At the DFT-r2SCAN level, neodymium aluminate in R-3c (remark: 4f moments left out) shows a net magnetic moment μ of 0.00 μB/atom.
At the DFT-r2SCAN level, manganese monoboride in Cmcm shows a calculated density of 6.54 g/cm3, an energy of cohesion of 5.17 eV per atom and a density of states at the Fermi energy of 0.31 per eV per atom. When MnB (Pnma) is measured, the density is 6.32 g/cm³ (X-ray).
At the r2SCAN+rVV10 level, BaRbSb in P63/mmc shows a ΔHf of -1.02 eV per atom.
At the an optimally tuned hybrid (PBE-based, with a spin-orbit correction) level, SbAsTe3 in R3c shows an offset of the lowest direct gap above the band gap, calculated with the optimally tuned hybrid of 0.02 eV.